Computed values

- an O vacancy in amorphous In-Ga-Zn oxide (In:Ga:Zn = 3:1:1), 168-atom sample no. 7: HSE06 (relaxed in HSE06) + transition-state theory with r2SCAN prefactors (remark: a learned potential made the glass; not checked against measurements; the highest saddle's energy is only estimated; corrected for the glass's own relaxation) log10 of the defect's diffusivity in cm²/s (charge +2, at 100 °C) -16.0, log10 of the defect's diffusivity in cm²/s (charge +2, at 200 °C) -12.7, log10 of the defect's diffusivity in cm²/s (charge +2, at 300 °C) -10.6, log10 of the defect's diffusivity in cm²/s (charge +2, at 400 °C) -9.1
- ZrHfO<sub>4</sub> in Pc, carbon dopant on an oxygen site neighboring a scandium dopant on a hafnium site, polar orthorhombic phase, Hf and Zr in alternate (001) planes, charge 0, spin 1/2, on the O site with 2 Hf and 1 Zr at a mean 2.11 Å, about C1 symmetry, nucleus: O with 2 Hf at 2.10 to 2.22 Å and 2 Zr at 2.12 to 2.34 Å, 4.64 Å from the atom with the most spin: hybrid DFT (HSE06) (remark: this charge is never the stable one) net p spin on the atom (in its PAW sphere) 0.006 electrons
- Co(0001) clean surface, reaction Si2H6 → SiH3* + SiH3* (dissociative adsorption), periodic surface cell, 0.84 nm²: r2SCAN+rVV10 zero-point correction to the adsorption energy before reaction -0.08 eV, zero-point correction to the reaction energy (from the separated reactants to the product) -0.06 eV
- ZrC in Fm-3m, vacancy-assisted platinum migration, occupying the Zr lattice site, associated with a missing Zr atom: optB86b-vdW on r2SCAN geometries (remark: the same calculation in r2SCAN missed its lab check; a lower path may be missing) activation energy of diffusion at a fixed vacancy concentration 2.99 eV